First-principles data

When L12 AgPt₃ (space group Pm-3m) is calculated with DFT (LDA), the lowest zone-center optical phonon frequency (negative if imaginary) is 126.6 cm⁻¹. We ran DFT (r2SCAN) on LiNCO (space group Cmcm) and found that its lowest zone-center optical phonon frequency (negative if imaginary) is 31.35 cm⁻¹, its mean high-frequency relative permittivity is 2.676 and its directionally averaged long-wavelength refractive index is 1.636. When Ga₄CO₄ (space group I-4) (+0.5% uniaxial strain parallel to [110]) is calculated with DFT-PBEsol, the lowest zone-center optical phonon frequency (negative if imaginary) is 151.0 cm⁻¹, the mean high-frequency relative permittivity is 4.474 and the directionally averaged long-wavelength refractive index is 2.115. When ScAcTeO₆ (space group P312) (uniaxially strained by +2% along [0001], zero transverse strain) is calculated with DFT-PBEsol, the lowest zone-center optical phonon frequency (negative if imaginary) is 98.06 cm⁻¹. We ran DFT-PBEsol on Y4FeRuNi2 (space group I4/mmm) and found that its lowest zone-center optical phonon frequency (negative if imaginary) is 86.51 cm⁻¹. We ran DFT-PBEsol on full-Heusler Co₂TiGe and found that its lowest zone-center optical phonon frequency (negative if imaginary) is 215.1 cm⁻¹. We ran DFT (r2SCAN) on Tl2ZrF6 (space group P-3m1) (+3% biaxial strain in the (0001) plane, other dimensions held) and found that its lowest zone-center optical phonon frequency (negative if imaginary) is -28.18 cm⁻¹, its mean high-frequency relative permittivity is 2.801, its directionally averaged long-wavelength refractive index is 1.674 and its optical anisotropy Δn (ne − no) is -0.038. We ran DFT-PBEsol on Rb2KNbO4 (space group I-42m) and found that its lowest zone-center optical phonon frequency (negative if imaginary) is 61.84 cm⁻¹, its mean high-frequency relative permittivity is 2.626, its directionally averaged long-wavelength refractive index is 1.621 and its optical anisotropy Δn (ne − no) is 0.028.